r2SCAN+rVV10 with HSE06 band edges run on RuAl (110) (Pm-3m) contact to ScPdSb (110) (F-43m), fit 2 (remark: this method failed a lab check: a barrier's change between two metals on one substrate) finished: n-SBH = 0.486 eV, p-SBH = -0.0859 eV
r2SCAN+rVV10 with HSE06 band edges run on bilayer with CaI2 on top of GeS finished: conduction-band offset (top layer minus the bottom layer) = 0.637 eV
DFT (r2SCAN) run on BW2 (I4/mcm) finished: magnetization M = 0.00 μB/atom
HSE06 + SOC run on interface of Ge with GaAs0.25P0.5Sb0.25, coherently strained to (110)-oriented In0.1875Al0.8125P finished: valence-band offset (first layer minus the second layer) = 0.495 eV, computed band gap of the first layer = 0.550 eV, computed band gap of the second layer = 1.26 eV
HSE06 + SOC run on interface of Hg0.375Zn0.625S with Cd0.4375Mg0.5625S, coherently strained to (001)-oriented GaAs finished: conduction-band offset (second layer minus the first layer) = 0.684 eV, valence-band offset (first layer minus the second layer) = 0.741 eV, computed band gap of the first layer = 1.83 eV, computed band gap of the second layer = 3.26 eV
r2SCAN+rVV10 with HSE06 band edges run on F-43m BeTe(110) on C2/m Ga2O3(100), fit 2 finished: valence-band offset (film minus the substrate) = 3.41 eV, conduction-band offset (film minus the substrate) = 1.63 eV
r2SCAN+rVV10 run on BeTe (110) (F-43m) deposited on BaTiO3 (11-20) (R3m) finished: interfacial work of separation = 1.45 J/m^2, d_min (film–substrate) = 1.56 Å, dipole potential step across the interface = 2.03 eV
r2SCAN+rVV10 run on La2GeI2 (0001) (R-3m) deposited on GaSb (111)A (F-43m) finished: interfacial work of separation = 0.134 J/m^2, d_min (film–substrate) = 3.79 Å, dipole potential step across the interface = 0.135 eV